* Au2Ag2In (space group P3m1, no. 156): DFT (PBEsol) density 13.47 g/cm³, mean distance to the nearest neighbour 2.876 Å, lattice constant a 2.970 Å, lattice constant c 23.38 Å, mean distance from the Ag site to its 12 nearest neighbours 2.924 Å
* MgYGaSnN4 (space group Pm, no. 6): DFT (PBEsol) density 5.244 g/cm³, mean distance to the nearest neighbour 2.042 Å, lattice constant a 5.416 Å, lattice constant b 3.435 Å, lattice constant c 6.088 Å, β of the conventional cell 90.04 °
* ordered Sn0.3125Si0.6875 (space group Pm, no. 6): DFT (r2SCAN) density 3.871 g/cm³, mean distance to the nearest neighbour 2.438 Å, lattice constant a 7.090 Å, lattice constant b 4.059 Å, lattice constant c 13.46 Å, β of the conventional cell 90.58 °
* Sb2P2Se3Te3 (space group Pm): PBE+D3(BJ) density 5.777 g/cm³, mean distance to the nearest neighbour 2.593 Å, lattice constant a 11.64 Å, lattice constant b 3.911 Å, lattice constant c 11.68 Å, β of the conventional cell 90.55 °
* CdSiN2 (space group R3m, no. 160): DFT (PBE) density 5.575 g/cm³, mean distance to the nearest neighbour 1.846 Å, lattice constant a 3.169 Å, lattice constant c 17.31 Å, mean distance from the Cd site to its 4 nearest neighbours 2.210 Å
* GaSc2Al3N6 (space group Amm2, no. 38): DFT (r2SCAN) density 4.659 g/cm³, mean distance to the nearest neighbour 2.019 Å, lattice constant a 4.303 Å, lattice constant b 4.312 Å, lattice constant c 12.47 Å, mean distance from the Ga site to its 6 nearest neighbours 2.135 Å
* V2GaO4 (space group Fd-3m, no. 227), +2% equibiaxial strain in (110): DFT-LDA density 5.691 g/cm³, mean distance to the nearest neighbour 1.880 Å, shortest distance from O to its first shell of neighbours 1.823 Å, longest distance from O to its first shell of neighbours 2.031 Å, strain normal to the (110) plane -2.441 %
* B2Al4PAs5 (space group Cm, no. 8): DFT (PBEsol) density 3.877 g/cm³, mean distance to the nearest neighbour 2.224 Å, lattice constant a 14.16 Å, lattice constant b 3.712 Å, lattice constant c 9.034 Å, β of the conventional cell 105.1 °